First-principles data

Compound & Symmetry & System & Theory & T_N^MF (total-energy mapping) [K] & Curie-Weiss temperature from energy mapping [K] & Spin-wave bandwidth (total-energy mapping method) [meV] & Spin-wave velocity (total-energy mapping) [km/s] \\
\hline
cobalt tellurite & Pnma & transition: Néel & r²SCAN fit to orders & 68 & -67 & 12 & 4.9 \\